{"compound": "amorphous Ga-Zn mixed oxide with a molar Ga-to-Zn ratio of 2:1", "system": "O atom (neighbours Ga at 1.76 Å (which has 4 O), Ga at 1.77 Å (4 O); 3.58 Å from the defect) at an O vacancy (charge +2; the missing O was bonded to 3 Ga and 1 Zn; nearest metals Ga at 2.4 Å, Ga at 2.4 Å, Ga at 2.5 Å, Zn at 2.7 Å and Zn at 3.0 Å), convolved with a 1 eV broadening function, energies calibrated on the observed peak of ZnO", "method": "r2SCAN with half a core hole", "remark": "not checked against measurements; a learned potential made the glass; includes a lasting rearrangement of the glass", "maximum cross-section σ_max of the 1st of 3 O K-edge absorption peaks [Mb]": 0.87, "cross section at the 2nd of 3 maxima in the O K-edge NEXAFS [Mb]": 1.10, "photoabsorption cross-section σ at the 3rd of 3 O K-edge peaks [Mb]": 0.53}
{"compound": "bare Rh(111)", "system": "band of the antisymmetric In-C stretch of CH3 bonded to In (one mode per cell) at the reacting site after the step InMe3 → InMe2* + Me*, 1.0 nm² cell", "method": "DFT-PBEsol", "remark": "such values missed their lab check in r2SCAN+rVV10; the product may have lower forms", "band position (harmonic approximation) [cm⁻¹]": 466}